{"compound": "the aqueous cleavage of the In-O bond of In(OH)F(H2O)-OIn(OH)2(H2O) (a cluster model of In2O3) by HCl", "system": "3 further explicit waters, etchant at 1 mol/L, its parts already together, an alternative to the lowest path found, a path on which the metal first binds the new group", "method": "r2SCAN-D4/SMD//B3LYP-D4", "remark": "this method missed its lab check; the metal has fewer neighbors than in many solids, so may react far more easily than its film; the metal may hold too few waters; ωB97M-V's barriers on metals are below measured ones; forms with a further bridge, which can be much lower, were left out", "activation free energy at 25 °C (largest rise from the reactants or any earlier minimum) [kJ/mol]": 44.7}
{"compound": "Si(CH₃)(OH)₂–OSiH₃ + OH⁻(aq) (Si–O cleavage, low-k SiCOH cluster model)", "system": "3 further explicit waters, etchant at 1 mol/L, associative path", "method": "r2SCAN-D4/SMD//B3LYP-D4", "remark": "this method missed its lab check", "activation free energy at 25 °C (largest rise from the reactants or any earlier minimum) [kJ/mol]": 63.1, "lg(k/s⁻¹) per bond from Eyring theory at 25 °C and c(etchant) = 1 mol/L": 1.7}
{"compound": "the aqueous cleavage of the Si-Si bond of SiH2-SiH2 in the ring SiH2(SiH2)4 (a cluster model of amorphous silicon) by HF2⁻", "system": "3 further explicit waters, etchant at 1 mol/L, an alternative to the lowest path found, associative path", "method": "PBE0-D3(BJ)/SMD//B3LYP-D4", "remark": "this method missed its lab check; rough, as a constrained structure stands in for a saddle", "activation free energy at 25 °C (largest rise from the reactants or any earlier minimum) [kJ/mol]": 92.8}
{"compound": "aqueous silicon–hydrogen bond oxidation in the Si(SiH₃)₃–H cluster model of Si with H₂O₂ as the oxidizer", "system": "3 further explicit waters, etchant at 1 mol/L, an alternative to the lowest path found, one-step oxidation", "method": "ωB97M-V/SMD//B3LYP-D4", "remark": "this method missed its lab check; a closed shell was kept, though an open one is lower; probably too high, as this functional overestimates saddles with a long O-O bond", "activation free energy at 25 °C (largest rise from the reactants or any earlier minimum) [kJ/mol]": 181.1}